Calculated properties

With r2SCAN+rVV10, we obtain for the band of the torsion of OH2 bonded to La (mixed with the rock of OH2 bonded to La; one mode per cell) at the reacting site after the step La-O-H* + Hf(NMe2)4 → La-O-Hf(NMe2)3* + HNMe2 (earlier: LaCp3 binds at O-H and loses Cp as CpH, then H2O replaces the grafted group's Cp with OH, releasing CpH (twice)) on α-cristobalite SiO2(101) with 4.9 single silanols per nm² (1.6 nm² cell) (remark: such values missed their lab check in r2SCAN+rVV10; other bonds also changed, which the equation doesn't show; the product may have lower forms) a band position (harmonic approximation) of 530 1/cm and a harmonic wavenumber with deuterium substituted for hydrogen of 393 1/cm.
Calculations on the reaction Co(CH2CHCH2)(CO)3(g) + 1/2 H2(g) → Co(s) + CH3CHCH2(g) + 3 CO(g) with RPBE//rev-vdW-DF2 (remark: this method missed its lab check, putting depositions too far uphill) yield a reaction energy without zero-point or thermal corrections of 1.57 eV, a reaction Gibbs energy at 200 °C with all gaseous species at partial pressures of 1 bar of -0.34 eV, a reaction Gibbs energy at 300 °C with all gaseous species at partial pressures of 1 bar of -0.72 eV and a reaction Gibbs energy at 400 °C with all gaseous species at partial pressures of 1 bar of -1.09 eV.
Calculations on Ti_Zr in monoclinic zirconium oxide (net spin 0 μB at charge 0 and 1 μB at charge -1) with r2SCAN (remark: the host also self-traps holes; such values missed their lab check) yield a PL band width W(0 K) for hole capture by the -1 state of 0.54 eV.
Calculations on an O atom (of a hydroxyl; neighbours Zn at 1.99 Å (which has 4 O), Zn at 2.01 Å (4 O), Zn at 2.03 Å (5 O); H at 0.985 Å; 0.99 Å from the defect) at interstitial H (charge +1; as a hydroxyl; nearest metals Zn at 2.4 Å, Zn at 2.4 Å, Zn at 2.4 Å, Ga at 2.6 Å and Zn at 2.8 Å) in amorphous GaZnO_x (Ga/Zn = 1/2) (1 eV broadening, energy scale calibrated to ZnO's measured peak) with r2SCAN with half a core hole (remark: not checked against measurements; a learned potential made the glass; includes a lasting rearrangement of the glass) yield an O K-edge σ_abs at peak 1 of 2 of 1.13 Mb and an absolute height of the 2nd of 2 peaks in the oxygen K-edge absorption spectrum of 1.22 Mb.